Within HSE06 (relaxed in HSE06) + transition-state theory with r2SCAN prefactors, an O vacancy trapping two H in amorphous InGaZnO4 prepared by cooling at 3 K/ps (site-averaged) (remark: a learned potential made the glass; not checked against measurements; only 4 of 8 sites gave a value; in r2SCAN it would probably ionise first at some sites) is found to have a log10 of the lowest-barrier hop rate per second, two H on metals → one H on metal + hydroxyl, charge 0, 100 °C of -3.4, a log10 of the lowest-barrier hop rate per second, two H on metals → one H on metal + hydroxyl, charge 0, 250 °C of 1.3 and a log10 of the lowest-barrier hop rate per second, two H on metals → one H on metal + hydroxyl, charge 0, 400 °C of 4.0.
Within r2SCAN+rVV10 with HSE06 band edges, the Cu_Mg defect in MgZnSe2 (P-4m2) (alloy with ordered site occupancies, growth conditions best suited to forming the defect, μ_Cu − μ_Cu(elemental) = -0.31 eV, μ_Mg − μ_Mg(elemental) = -2.88 eV) (remark: not checked against measurements) is found to have an E_form at the VBM (q = +1) of 0.28 eV, an E_form at the VBM (q = 0) of 0.64 eV, an E_form at the VBM (q = -1) of 1.85 eV and a midgap formation energy of 0.38 eV.
Within rev-vdW-DF2, decomposition of SiH4* to SiH3* + H* on Co/Si-terminated CoSi(100) preloaded with 1.9 (Cp)/nm² (in-plane cell area 1.56 nm²) (remark: this method missed its lab check on clean surfaces' barriers) is found to have a reaction barrier measured from the adsorbed reactant of 0.15 eV, a reverse activation energy relative to the separately adsorbed products of 0.54 eV and a transition-state level on the energy profile, with the gas-phase reactant as zero of -1.00 eV.
Within HSE06, Y on Al's site next to interstitial O in alpha-Al2O3 (R-3c) (charge +2, spin 1, about C1 symmetry, nucleus: O with 3 Al at 1.88 to 2.00 Å and 1 O at 2.16 Å, with the most spin) is found to have a Np↑ − Np↓ in the atom's PAW sphere of 0.572 electrons.
One impact of a neutral 25 eV Ar atom on Si(111) with one CH3 on each top-layer Si atom (normal incidence, aimed 0.1 Å from the highest Si atom, on a line passing 0.96 Å from H 2.3 Å above the top and 0.99 Å from H 2.3 Å above the top, slab at 0 K, depth measured below the host's highest atom, negative above it) was studied in r2SCAN molecular dynamics (remark: one trajectory, not a mean), where its instantaneous penetration depth of the projectile at 1.2 fs equals -5.32 Å, its instantaneous penetration depth of the projectile at 7.1 fs equals -4.67 Å, its instantaneous penetration depth of the projectile at 13.1 fs equals -4.02 Å, its instantaneous penetration depth of the projectile at 19.8 fs equals -3.40 Å, its instantaneous penetration depth of the projectile at 31.5 fs equals -2.75 Å and its instantaneous penetration depth of the projectile at 72.1 fs equals -2.84 Å.
an O vacancy near the interface of an amorphous SiO2 layer on a MoS2 monolayer (8.0 Å into the amorphous SiO2 from interface 1, total charge 0, reaction: Si-Si + H2 → Si-H + H-Si) was studied in r2SCAN+rVV10 + transition-state theory with a kT/h prefactor (remark: one path at one site in one model; may include a change elsewhere in the stack; not checked against measurements), where its decadic logarithm of the forward rate constant in 1/s, corrected for zero-point energy, at 125 °C equals -14.1, its decadic logarithm of the forward rate constant in 1/s, corrected for zero-point energy, at 400 °C equals -2.8, its base-10 logarithm of the reverse rate constant (s⁻¹) including zero-point energy at 125 °C equals -24.2 and its base-10 logarithm of the reverse rate constant (s⁻¹) including zero-point energy at 400 °C equals -8.8.
Within HSE06, an interstitial O defect in the near-interface region of a SiO2/4H-SiC(11-20) stack (1.0 Å from interface 2 in a-SiO2, bonded to 2 Si for q = +2 and to 2 Si for q = -2) (remark: one site in one model; its rebonding leaves an atom further out short of a bond; this method missed its lab check; includes rebonding) is found to have a ΔQ between the relaxed geometries of charge states 0 and -2 of 14.2 amu^½ Å.
Within RPBE ΔSCF on r2SCAN+rVV10 geometries, a C atom (bonded to H, 2 C and Ru; one of 5 alike) of intact adsorbed RuCpEt(CO)2 on bare Cu(111) slab (adsorbed at a surface density of 1.14 × 10¹⁴ per cm²) (remark: not checked against measurements; a charge-transfer final state, so the main line may lie higher) is found to have a core-level C 1s binding-energy shift (relative to C bonded to H, 2 C and Ru in gaseous RuCpEt(CO)2, after adding the adsorbate-free surface's work function) of -0.80 eV.
The Tc_Si defect in quartz (silicon dioxide) (P3221) (spin-1/2 center with charge 0 and roughly C2 symmetry) was studied in HSE06 (remark: the ground state is unsure), where its sum of O atomic spin populations equals 0.23 electrons, its sum of Si atomic spin populations equals 0.02 electrons and its sum of Tc atomic spin populations equals 0.76 electrons.
Cl_S(inner) in freestanding 1L TiS3 was studied in r2SCAN+rVV10 + spin-orbit coupling (remark: depends on the cell's size; a carrier spreads over the cell; such values missed their lab check), where its (+1/0) defect level above the top of the valence band equals 0.20 eV, its (+1/0) defect level below the bottom of the conduction band equals 0.32 eV and its (+1/0) charge transition level relative to the vacuum level equals -5.39 eV.
the loss of one H atom from adsorbed N(CH3)3 to the Al/Ru-terminated RuAl(110) surface, leaving CH3N(CH2)CH3* and H* was studied in r2SCAN+rVV10//rev-vdW-DF2 (remark: the same calculation in rev-vdW-DF2 missed its lab check; the slab's lower magnetic state isn't used), where its reaction barrier measured from the adsorbed reactant equals 0.58 eV and its transition-state level on the energy profile, with the gas-phase reactant as zero equals -0.67 eV.
F on O's site in amorphous In-Zn oxide (In:Zn = 1:1) (at an O site originally bonded to Zn at 1.86 Å, Zn at 1.88 Å, In at 2.07 Å) was studied in r2SCAN (remark: a learned potential made the glass; not checked against measurements; one site in one model), where its Fermi level, counted upwards from the conduction band minimum, at which the ion takes two electrons and parts into a neutral O vacancy and a distant ion (charge +1) equals 0.67 eV.
the splitting of GaCl2(H2O)-OGa(OH)2(H2O) (Ga2O3 model cluster) at the Ga–O bond by H2O2 (its O–O bond remaining unbroken) under aqueous conditions (3 extra explicit H2O, [etchant] = 1 M, incoming ligand coordinates to the metal first) was studied in LC-ωPBE-D3(BJ)/SMD//B3LYP-D4 (remark: this method missed its lab check; the metal has fewer neighbors than in many solids, so may react far more easily than its film; the metal may hold too few waters; ωB97M-V's barriers on metals are below measured ones; forms with a further bridge, which can be much lower, were left out), where its ΔG‡(25 °C, largest rise from reactants or any earlier minimum) equals 43.1 kJ/mol and its log10 of the Eyring rate constant per bond (s⁻¹) at 25 °C and 1 M etchant equals 5.2.
Within PBEsol on r2SCAN geometries, In diffusion via vacancies in MoP (molybdenum phosphide) (P-6m2) (on the P sublattice, in a pair with one P vacancy) (remark: not checked against measurements) is found to have a vacancy–solute binding energy, positive for attraction of 0.06 eV.
Within HSE06 on r2SCAN geometries, an O atom (bonded to 2 Ga and 1 Zn; 3.71 Å from the defect) at interstitial H (charge +1; as a hydroxyl; nearest metals Zn at 2.3 Å, Zn at 2.4 Å, Zn at 2.8 Å, Zn at 2.9 Å and In at 2.9 Å) in amorphous In-Ga-Zn oxide (In:Ga:Zn = 1:3:6) (remark: such values missed their lab check; a learned potential made the glass) is found to have a C_Q(¹⁷O) of 6.05 MHz.
The P_Te–As_Te complex in CdTe (cadmium telluride) (charge +2, atom: P with 1 As at 2.34 Å and 3 Cd at 2.50 to 2.60 Å, part of the defect) was studied in r2SCAN ΔSCF (remark: such values missed their lab check, which had only other elements), where its P 2p XPS chemical shift vs. P on the Te site (q = -1) equals 1.58 eV, its initial-state contribution to the P 2p core-level shift relative to substitutional P on the Te site in charge state -1 equals 1.54 eV and its final-state contribution to the P 2p core-level shift relative to P on the Te site in charge state -1 equals 0.04 eV.
Within r2SCAN+rVV10//rev-vdW-DF2, adsorbed CH3 on the Si-terminated tetragonal-phase MoSi2(112) slab with a preadsorbed (CH3)3CN coverage of 2.4 nm⁻² (in-plane cell area 1.65 nm²) (remark: the same calculation in rev-vdW-DF2 missed its lab check on clean surfaces) is found to have an adsorption energy E_ads (negative = bound) of -2.44 eV.
Within DD-PBE0 on HSE06 geometries, the Ga_Zr–Ga_Zr complex in monoclinic zirconium oxide (P21/c) (charge -1, spin 1/2, about C1 symmetry, nucleus: Zr with 7 O at 2.03 to 2.29 Å, 2.2 Å from the atom with the most spin) (remark: this charge is never the stable one; the isotropic part lacks core polarization) is found to have a ⁹¹Zr anisotropic hyperfine coupling constant b (A∥ = a + 2b) of -1.31 MHz.
Within r2SCAN, oxygen vacancy with incorporated fluorine near the interface between amorphous La2O3 and the amorphous SiO2 beneath it (2.4 Å into the a-La2O3 from interface 1) (remark: one site in one model; the glass itself may hold the carrier; a lower electronic state wasn't relaxed; includes a wider rearrangement of the stack; the same calculation in HSE06 missed its lab check) is found to have a 0/-1 trap level above the valence band edge of amorphous La2O3 of 3.56 eV.
the reactant complex of the gas-phase protolysis MoO2I2 + (CH3)2NNH2 → MoO2(CH3N(CH3)NH)I + HI (singlet) was studied in PBE0-D3(BJ)//ωB97X-D3(BJ) (remark: not checked against measurements), where its H_rel (298 K, separated reactants as zero) equals -73.5 kJ/mol.
Within RPBE//rev-vdW-DF2, Mo((CH3)3CN)2(N(CH3)2)2* dissociating to Mo(CH3C(CH2)(CH3)N)((CH3)3CN)(N(CH3)2)2* + H* on Mo(321) with θ(O) = 7.8 nm⁻² (in-plane cell area 1.67 nm²) (remark: the layer rearranges into a higher form than its reference, and a lower one may exist; it may split as it lands; the reactant is unbound in this method, so this means little) is found to have a reaction barrier measured from the adsorbed reactant of 0.90 eV.
Interstitial N in HfZrO4 (Pc) (net spin 1 μB at charge -2 and 0 μB at charge -3) was studied in DD-r2SCAN (remark: one charge is never the lowest (negative U); the same atoms are lower as another defect; the host also self-traps holes; from an extrapolated curve; such barriers missed their lab check, and real ones can be far lower), where its classical hole capture barrier at charge -3 from the configuration coordinate diagram equals 0.75 eV.
gaseous TiCl4(PMe3) (name: tetrachloro(trimethylphosphine)titanium) was studied in binary-encounter-Bethe (BEB) theory on G0W0 levels//ωB97X-D3(BJ) (remark: not checked against measurements), where its ionization rate constant Kiz for Maxwellian electrons at Te = 2 eV equals 6.9e-16 m³/s, its ionization rate constant Kiz for Maxwellian electrons at Te = 3 eV equals 6.2e-15 m³/s, its ionization rate constant Kiz for Maxwellian electrons at Te = 5 eV equals 4.2e-14 m³/s and its ionization rate constant Kiz for Maxwellian electrons at Te = 10 eV equals 2.2e-13 m³/s.
Within rev-vdW-DF2, Rh(CF3C(O)CC(CF3)O) adsorbed on Rh(100) (remark: a bond is so stretched that an adsorbate may be little more than its pieces; a ligand is bound by another atom than usual) is found to have a net charge of the adsorbed species by Bader analysis of -1.12 e, a ΔΦ upon adsorption (1 adsorbate per 1.82 nm²) of 0.07 eV and a highest harmonic wavenumber of the adsorbate of 1477 cm^-1.
Within HSE06, the Cr_i defect in zinc-blende SiGe (ordered alloy phase, nearly tetrahedral (~Td) spin-5/2 center, charge state +1) is found to have a sum of Cr atomic spin populations of 4.10 electrons, a sum of Ge atomic spin populations of 0.42 electrons and a sum of Si atomic spin populations of 0.48 electrons.
The Li_In defect in InN (indium(III) nitride) (Δμi = 0 for all elements, relative to the elemental phases) was studied in rev-vdW-DF2 with HSE06 band edges (remark: an unsure finite-size correction; not checked against measurements), where its midgap formation energy equals 1.28 eV and its ground-state defect charge for EF − EV = Eg/2 equals 2 e.
Within LAK on r2SCAN geometries, an O atom (bonded to 2 In and 2 Zn; 2.63 Å from the defect) at an O vacancy holding two H (charge +2; as one H on metal and a hydroxyl; the missing O was bonded to 2 In and 2 Zn; nearest metals In at 2.1 Å, Zn at 2.1 Å, Zn at 2.4 Å, In at 2.8 Å and Zn at 3.0 Å) in amorphous In-Zn oxide (In:Zn = 1:2) (remark: such values missed their lab check; a learned potential made the glass) is found to have a C_Q(¹⁷O) of 2.09 MHz.
A suspended (001)-oriented film, 1.11 nm in thickness, of NiSi (nickel monosilicide) (Pnma) (16 atomic layers, Si termination top and bottom, bulk-truncated d12(Si–Ni) = 0.59 Å, ordered Cl adatoms (5.9 nm⁻²) on the top face only) was studied in r2SCAN (remark: this method missed its lab check on elements' work functions), where its (Φ_top + Φ_bottom)/2 equals 4.82 eV.
The Zr_Ga–Be_Ga complex in beta-gallia (C2/m) (charge +1, spin 1/2, on the Ga site with 4 O at a mean 1.84 Å and the Ga site with 6 O at a mean 2.00 Å, about C1 symmetry, nucleus: O with 1 Be at 1.61 Å and 2 Ga at 1.83 to 1.95 Å, 2.67 Å from the atom with the most spin) was studied in DD-PBE0 on HSE06 geometries, where its a_iso(¹⁷O) equals -2.62 MHz, its axial component of the ¹⁷O hyperfine tensor, (A∥ − A_iso)/2 equals -3.68 MHz, its ¹⁷O quadrupolar coupling constant CQ equals 5.53 MHz and its spin density integrated over the atom's Voronoi cell equals 0.019 electrons.
A Zn atom (with a share of the trapped electrons; neighbours O at 2.03, 2.03 and 2.10 Å; nearest metal Ga at 2.49 Å; 1.74 Å from the defect) at an O vacancy holding one H (charge -1; as H on metal; the missing O was bonded to 1 Ga and 2 Zn; nearest metals Ga at 1.6 Å, Zn at 1.7 Å, Zn at 2.3 Å, Zn at 3.1 Å and Zn at 3.2 Å) in amorphous In-Ga-Zn oxide (In:Ga:Zn = 1:1:4) was studied in HSE06 on r2SCAN geometries (remark: such values missed their lab check; a learned potential made the glass; metals trap two of the electrons, and in HSE06 such forms are almost never as stable as charge +1; the sign means little, as η is near 1), where its ⁶⁷Zn quadrupole coupling C_Q (eQV_zz/h) equals -17.7 MHz and its electric field gradient asymmetry parameter equals 0.94.
N-vacancy defect near the interface between Si4O5N2 and Si(001) (3-coordinated site (all Si) in amorphous Si4O5N2, 1.7 Å away from interface 1) was studied in HISS (remark: one site in one model; the carrier is trapped on other atoms nearby; its rebonding leaves an atom further out short of a bond; the same calculation in HSE06 missed its lab check), where its (+1/0) charge transition level above the Si VBM equals 0.85 eV.
Within r2SCAN, an In atom (bonded to 6 O; 3.85 Å from the defect) at interstitial H (charge -1; as H on metal; nearest metals In at 1.8 Å, In at 2.2 Å, In at 2.8 Å, Ga at 3.6 Å and In at 3.6 Å) in amorphous In-Ga-Zn oxide (In:Ga:Zn = 3:1:1) (remark: such values missed their lab check, which had only other elements; a learned potential made the glass; the structure isn't a minimum in HSE06; usually not the lowest form at this charge; includes a lasting rearrangement of the glass) is found to have a ¹¹⁵In NMR quadrupolar coupling parameter C_Q of 138 MHz and an electric field gradient asymmetry parameter of 0.29.